Computed values

Q: What does HSE give for neutral O_i in trigonal AlCuMg3PdY3 in P3, No. 143 (27-atom cell, from the pure elements) (remark: doubtful: it includes the strain energy of another functional's geometry)?
A: The defect formation enthalpy ΔHf is -4.47 eV.

Q: What does GGA-PBEsol give for neutral As_Ga (site 1 of 6) in monoclinic As5Ga6InP2 in Cm, No. 8 (28-atom cell, from the pure elements)?
A: The defect formation enthalpy ΔHf is 2.12 eV.

Task: estimate the PET-OMat-S (machine-learned potential) result for neutral V_Zn (next to 1 Pt and 2 Zn) in orthorhombic PtY2Zn3 in Pmm2, No. 25 (24-atom cell, from the pure elements).
Answer: defect formation enthalpy ΔHf 1.38 eV

Task: estimate the SevenNet-0 (machine-learned potential) result for neutral Al_Hf (next to 3 Al, 12 Mn and 1 Nb) in trigonal AlHf2Mn8Nb in P3m1, No. 156 (36-atom cell, from the pure elements).
Answer: defect formation enthalpy ΔHf 0.47 eV

Q: What does r²SCAN give for neutral V_Cd (site 1 of 2) in monoclinic Cd4Se5Sn in C2/m, No. 12 (30-atom cell, from the pure elements)?
A: The defect formation enthalpy ΔHf is 1.32 eV.

Q: What does N12 give for neutral V_O (next to 2 Si) in monoclinic GeO8Si2Sn in P2/m, No. 10 (48-atom cell, from the pure elements) (remark: doubtful: it includes the strain energy of another functional's geometry)?
A: The defect formation enthalpy ΔHf is 4.04 eV.

Task: estimate the PET-OMat-S (machine-learned potential) result for neutral V_Zn in triclinic Pt4SbSrZn in P-1, No. 2 (42-atom cell, from the pure elements).
Answer: defect formation enthalpy ΔHf 1.31 eV

Task: estimate the r²SCAN result for neutral V_Ni (site 4 of 4) in tetragonal AlHf2Ni9 in P4/mmm, No. 123 (48-atom cell, from the pure elements).
Answer: defect formation enthalpy ΔHf 1.69 eV

Task: estimate the HSE result for neutral Mg_Zn (3-fold site) in monoclinic MgScZn3 in P21/m, No. 11 (40-atom cell, from the pure elements) (remark: doubtful: it includes the strain energy of another functional's geometry).
Answer: defect formation enthalpy ΔHf 0.94 eV

Q: What does GAM give for neutral V_Cu (next to 4 Cu, 4 Pd and 4 Pt) in tetragonal Cu3PdPt2 in P4/mmm, No. 123 (54-atom cell, from the pure elements) (remark: doubtful: it includes the strain energy of another functional's geometry)?
A: The defect formation enthalpy ΔHf is 1.44 eV.

Q: What does MS0 give for neutral V_Ge (site 6 of 6) in monoclinic Ge6Se7Sn2Te in Pm, No. 6 (32-atom cell, from the pure elements) (remark: doubtful: it includes the strain energy of another functional's geometry)?
A: The defect formation enthalpy ΔHf is 1.11 eV.

Q: What does r²SCAN+D3(BJ)-ATM give for neutral V_Ca (next to 7 Cu) in orthorhombic AlCa4Cu3 in Pmm2, No. 25 (32-atom cell, from the pure elements)?
A: The defect formation enthalpy ΔHf is 2.06 eV.

Task: estimate the SG4 result for neutral V_Cd (site 5 of 8) in rhombohedral Cd8S6SeTe in R3m, No. 160 (48-atom cell, from the pure elements) (remark: doubtful: it includes the strain energy of another functional's geometry).
Answer: defect formation enthalpy ΔHf 3.89 eV

Task: estimate the GGA-PBEsol result for a neutral Te vacancy (2-fold site) in Al2Te3 in I41md (40-atom cell, Te-rich).
Answer: defect formation enthalpy ΔHf 2.19 eV

Q: What does r²SCAN+SOC give for a neutral Ag interstitial in Ag5Cu2 in C2/m (35-atom cell, Cu-rich) (remark: doubtful: it includes the strain energy of another functional's geometry)?
A: The defect formation enthalpy ΔHf is 2.42 eV.

Q: What does DFT-LDA give for neutral Ir_i in tetragonal Ge4IrRh3Y2 in P-4m2, No. 115 (30-atom cell, from the pure elements) (remark: doubtful: it includes the strain energy of another functional's geometry)?
A: The defect formation enthalpy ΔHf is 1.87 eV.